* YPS4 (space group C2/m): r2SCAN+rVV10 exfoliation energy 13.6 meV/Å², exfoliation energy 54 meV/atom, layer ionisation energy 6.76 eV, layer electron affinity 4.60 eV, layer thickness between outermost nuclei 4.28 Å
* ZrCl (space group R-3m): r2SCAN+rVV10 exfoliation energy 16.9 meV/Å², exfoliation energy 43 meV/atom, layer states at Fermi level 0.23 per eV per atom, layer band overlap 0.21 eV, layer work function 3.80 eV
* C20H12Cd3N14S6 (space group P-1): r2SCAN+rVV10 exfoliation energy 14.0 meV/Å², exfoliation energy 35 meV/atom, layer ionisation energy 6.43 eV, layer electron affinity 4.06 eV
* AuTe2F (space group Cm): r2SCAN+rVV10 exfoliation energy 29.0 meV/Å², exfoliation energy 133 meV/atom, layer step in vacuum level 1.37 eV, layer thickness between outermost nuclei 3.67 Å
* C2H6CuISe (space group P21/c): r2SCAN+rVV10 exfoliation energy 12.1 meV/Å², exfoliation energy 21 meV/atom, layer ionisation energy 4.64 eV, layer electron affinity 1.60 eV
* GdIrCl6 (space group C2): r2SCAN+rVV10 exfoliation energy 12.4 meV/Å², exfoliation energy 53 meV/atom, layer ionisation energy 6.91 eV
* AlPSe (space group P21/m): r2SCAN+rVV10 exfoliation energy 12.7 meV/Å², exfoliation energy 53 meV/atom, exfoliation energy from a better stacking 14.0 meV/Å², layer ionisation energy 5.19 eV, layer electron affinity 4.09 eV
* GeAsP (space group P21): r2SCAN+rVV10 exfoliation energy 25.1 meV/Å², exfoliation energy 109 meV/atom, layer ionisation energy 5.76 eV, layer electron affinity 3.77 eV
* YbOCl (space group R-3m): r2SCAN+rVV10 exfoliation energy 14.0 meV/Å², exfoliation energy 28 meV/atom, layer ionisation energy 7.66 eV
* C5H7AgO2 (space group P21/c): r2SCAN+rVV10 exfoliation energy 12.5 meV/Å², exfoliation energy 11 meV/atom, layer ionisation energy 4.55 eV, layer electron affinity 1.75 eV
* LaAsOSe2 (space group P4/nmm): r2SCAN+rVV10 exfoliation energy 31.3 meV/Å², exfoliation energy 49 meV/atom, layer ionisation energy 5.77 eV, layer electron affinity 5.52 eV, layer thickness between outermost nuclei 11.20 Å
* AmS2Br2 (space group C2/m): r2SCAN+rVV10 exfoliation energy 12.0 meV/Å², exfoliation energy 55 meV/atom, exfoliation energy from a better stacking 12.9 meV/Å²
* Mn(SCN)2 (space group C2/m): r2SCAN+rVV10 exfoliation energy 13.8 meV/Å², exfoliation energy 40 meV/atom, layer ionisation energy 5.85 eV, layer electron affinity 3.57 eV
* MnS2 (space group P21/m): r2SCAN+rVV10 exfoliation energy 19.1 meV/Å², exfoliation energy 61 meV/atom, exfoliation energy from a better stacking 19.5 meV/Å², layer ionisation energy 5.95 eV, layer electron affinity 5.32 eV
* PaOSeCl (space group R3m): r2SCAN+rVV10 exfoliation energy 16.5 meV/Å², exfoliation energy 53 meV/atom, layer step in vacuum level 0.08 eV
* Ba(AsF6)2 (space group P1): r2SCAN+rVV10 exfoliation energy 9.3 meV/Å², exfoliation energy 14 meV/atom, layer ionisation energy 11.25 eV, layer electron affinity 4.64 eV
* Ca(ClO2)2 (space group Ccce): r2SCAN+rVV10 exfoliation energy 21.6 meV/Å², exfoliation energy 50 meV/atom, layer ionisation energy 5.08 eV, layer electron affinity 1.60 eV
* YPSe2S2 (space group P-1): r2SCAN+rVV10 exfoliation energy 14.4 meV/Å², exfoliation energy 52 meV/atom, layer ionisation energy 6.43 eV, layer electron affinity 4.34 eV
* Bi2SnTe4 (space group R-3m): r2SCAN+rVV10 exfoliation energy 18.9 meV/Å², exfoliation energy 46 meV/atom, layer ionisation energy 5.22 eV
* CuTeSe (space group Pnma): r2SCAN+rVV10 exfoliation energy 34.5 meV/Å², exfoliation energy 109 meV/atom, layer states at Fermi level 0.47 per eV per atom, layer work function 4.61 eV, layer thickness between outermost nuclei 4.98 Å
* BaPdAl (space group P4/nmm): r2SCAN+rVV10 exfoliation energy 32.2 meV/Å², exfoliation energy 98 meV/atom, layer states at Fermi level 0.71 per eV per atom, layer work function 2.12 eV, layer thickness between outermost nuclei 5.81 Å
* MnGeS3 (space group P21/c): r2SCAN+rVV10 exfoliation energy 14.0 meV/Å², exfoliation energy 39 meV/atom, layer ionisation energy 5.84 eV, layer electron affinity 3.98 eV
* LiSbAt4 (space group C2/m): r2SCAN+rVV10 exfoliation energy 13.7 meV/Å², exfoliation energy 75 meV/atom, exfoliation energy from a better stacking 15.3 meV/Å²
* Sr2MgIr (space group R3m): r2SCAN+rVV10 exfoliation energy 29.8 meV/Å², exfoliation energy 130 meV/atom, layer states at Fermi level 0.68 per eV per atom, layer work function 2.87 eV, layer thickness between outermost nuclei 3.91 Å
* BeTe (space group P-3m1): r2SCAN+rVV10 exfoliation energy 15.9 meV/Å², exfoliation energy 54 meV/atom, layer ionisation energy 4.99 eV
* Li2PdI6 (space group P-31m): r2SCAN+rVV10 exfoliation energy 11.8 meV/Å², exfoliation energy 56 meV/atom, exfoliation energy from a better stacking 14.3 meV/Å²
* SnNb2Te4 (space group P21/c): r2SCAN+rVV10 exfoliation energy 19.2 meV/Å², exfoliation energy 75 meV/atom, layer ionisation energy 4.74 eV
* NiCoS4 (space group C2/m): r2SCAN+rVV10 exfoliation energy 39.7 meV/Å², exfoliation energy 128 meV/atom, exfoliation energy without relaxing the layer 48.8 meV/Å², exfoliation energy from a better stacking 40.5 meV/Å², layer states at Fermi level 0.49 per eV per atom
* CuSbS2 (space group Pnma): r2SCAN+rVV10 exfoliation energy 23.8 meV/Å², exfoliation energy 71 meV/atom, exfoliation energy from a better stacking 28.8 meV/Å²
* AlTe (space group P63/mmc): r2SCAN+rVV10 exfoliation energy 13.9 meV/Å², exfoliation energy 50 meV/atom, layer ionisation energy 5.58 eV
* RuCl2F (space group Immm): r2SCAN+rVV10 exfoliation energy 15.9 meV/Å², exfoliation energy 55 meV/atom, layer states at Fermi level 0.48 per eV per atom, layer work function 5.85 eV
* BeGaI3 (space group Ama2): r2SCAN+rVV10 exfoliation energy 11.1 meV/Å², exfoliation energy 30 meV/atom, exfoliation energy from a better stacking 12.8 meV/Å²